DFT results

Ru(acac)2(CO)2 adsorbed on Ru(10-15) precovered with 5.9 CO per nm², 1.69 nm² cell, acac: acetylacetonate by rev-vdW-DF2 → minimum Ru-Ru bond length between adsorbate and surface 2.96 angstrom, shortest interfacial O–Ru bond, adsorbate O to surface Ru 1.99 angstrom, shortest interfacial C–Ru bond, adsorbate C to surface Ru 1.89 angstrom, max. C-C bond length (adsorbate) 1.50 angstrom, longest ruthenium-oxygen bond length in the adsorbate 2.10 angstrom, longest carbon-oxygen bond length in the adsorbate 1.36 angstrom